Computed values

[our DFT code (LDA, charged gate)] H|Si4|CN at +1.5% strain with 17×10¹² holes per cm²: Stark contribution to the band-gap shift = -45 meV, gate bias = -1.77 V, capacitance-equivalent SiO₂ thickness = 1.74 nm
[VASP (PBE, rigid bands)] H–Si4–CH3 (ε = −2.5%, n_s = 2.2×10¹³ cm⁻²): Stark contribution to the band-gap shift = -45 meV, gate bias = 2.73 V, capacitance-equivalent SiO₂ thickness = 1.74 nm
[Quantum ESPRESSO (PBE, charged gate)] CN|Ge1Si1|H at +0.7% strain with 25×10¹² electrons per cm²: Stark contribution to the band-gap shift = 43 meV
[Quantum ESPRESSO (PBE, charged gate)] F|Si1Ge2Si1|NC at −2% strain with 10.5×10¹² holes per cm²: Stark contribution to the band-gap shift = -35 meV, gate bias = -2.39 V, capacitance-equivalent SiO₂ thickness = 1.89 nm
[r2SCAN] H/Ge1Si1/Br film compressed by 1% and charged with 1.25E13 electrons/cm²: Stark contribution to the band-gap shift = 35 meV, capacitance-equivalent SiO₂ thickness = 1.70 nm
[VASP (PBE, rigid bands)] hole-doped CH3/Ge2Si2/H (p_s = 8×10¹² cm⁻², ε = +1.5%): Stark contribution to the band-gap shift = 122 meV, capacitance-equivalent SiO₂ thickness = 1.77 nm
[our DFT code (LDA, charged gate)] CN|Si2Ge1|H with 20×10¹² holes per cm²: Stark contribution to the band-gap shift = -79 meV
[VASP (PBE, rigid bands)] H/Si1Ge2/Cl stack at +1% strain and 1.25E13 holes/cm²: Stark contribution to the band-gap shift = -85 meV
[VASP (PBE, rigid bands)] 1.5% compressively strained, H/H-terminated Ge2Si3 slab with an areal hole concentration of 8×10¹² cm⁻²: Stark contribution to the band-gap shift = 139 meV
[VASP (PBE, rigid bands)] H|Si1Ge1|CH3 at −3% strain with 5×10¹² holes per cm²: Stark contribution to the band-gap shift = -70 meV, capacitance-equivalent SiO₂ thickness = 1.81 nm
[our DFT code (LDA, rigid bands)] H|Ge2|H at +1% strain with 6×10¹² electrons per cm²: Stark contribution to the band-gap shift = -8 meV, gate bias = 0.795 V, capacitance-equivalent SiO₂ thickness = 2.22 nm
[our DFT code (LDA, rigid bands)] 1.5% compressively strained, Cl/H-terminated Si2Ge1 slab with an areal hole concentration of 8×10¹² cm⁻²: Stark contribution to the band-gap shift = -77 meV
[VASP (PBE, rigid bands)] Br|Si1Ge3Si1|Cl at +1.5% strain with 15×10¹² electrons per cm²: Stark contribution to the band-gap shift = -23 meV, gate bias = 1.17 V, capacitance-equivalent SiO₂ thickness = 1.62 nm
[VASP (PBE, rigid bands)] hole-doped CH3/Ge2Si1/H (p_s = 8×10¹² cm⁻², ε = +1.5%): Stark contribution to the band-gap shift = 47 meV, capacitance-equivalent SiO₂ thickness = 1.73 nm
[our DFT code (LDA, rigid bands)] Cl/Ge2Si3/NC slab (ε = −2%, p_s = 2.5×10¹³ cm⁻²): Stark contribution to the band-gap shift = 154 meV, capacitance-equivalent SiO₂ thickness = 1.63 nm
[Quantum ESPRESSO (PBE, charged gate)] CN|Ge1Si1Ge4|CN with 20×10¹² electrons per cm²: Stark contribution to the band-gap shift = -142 meV
[VASP (PBE, rigid bands)] 2.5% compressively strained, H/H-terminated Ge1Si1Ge3 slab with a 2D electron density of 1.5×10¹³ cm⁻²: Stark contribution to the band-gap shift = -106 meV
[VASP (PBE, rigid bands)] H|Si4|Cl at −1% strain with 15×10¹² electrons per cm²: Stark contribution to the band-gap shift = -74 meV, gate bias = 2.10 V, capacitance-equivalent SiO₂ thickness = 1.77 nm